Simulation summary

At the ωB97X-D3(BJ) level, the product-side complex on the gas-phase ligand-exchange pathway from WOCl$_{4}$ + In(CH$_{3}$)$_{3}$ to WO(CH$_{3}$)Cl$_{3}$ + In(CH$_{3}$)$_{2}$Cl (singlet) shows a In-Cl distance (bond that the reaction forms) of 2.52 Å and a In-Cl Mayer bond order (bond that the reaction forms) of 0.49.